Computed values

monoclinic gallium(III) oxide, O-site P (P_O), O site with 3 Ga ligands, mean bond length 1.87 Å, net spin moment 1 μB when the charge is +2 and 0 μB when it is +1, metastable geometry at charge +2 by HSE06 hybrid DFT (remark: one charge is never the lowest (negative U); the host also self-traps holes; such energies were too low in their lab check) → Eem^vert (h⁺ capture, initial q = +1) 0.09 eV, vertical photoionization energy for hole emission from charge state +2 2.24 eV
periclase (magnesia), Mg-site Ag (Ag_Mg), spin state with total moment 1 μB for defect charge 0 and 0 μB for defect charge -1 by HSE06 hybrid DFT (remark: such energies were too low in their lab check) → vertical photoluminescence energy for electron capture at charge 0 2.56 eV, E_abs for electron photoemission to the conduction band from q = -1 (vertical) 5.12 eV, Eem^vert (h⁺ capture, initial q = -1) 1.42 eV, vertical photoionization energy for hole emission from charge state 0 3.98 eV